Simulation summary

r2SCAN+rVV10 predicts that Ba2InGeSe5 (space group Cmc21) has a shortest Ge–Se distance of 2.41 angstrom, a shortest In–Se distance of 2.56 angstrom and a shortest Ba–Se distance of 3.25 angstrom.
r2SCAN+rVV10 predicts that Ba₃TlBr (space group P2₁/m) has a thallium site moment of -0.15 μ_B.